DFT results

Au₁₂Ge (Im3̄, No. 204), point defect Pd_{Au}, 1 in 24 / WC (remark: doubtful: it includes the strain energy of another functional's geometry) / substitution energy -0.3 eV
thortveitite-type scandium pyrogermanate, point defect Ti_{Sc}, 1 in 6 / r²SCAN+D3(BJ)-ATM / net spin moment of the cell 1 μB / largest spin moment on one atom 0.697 μB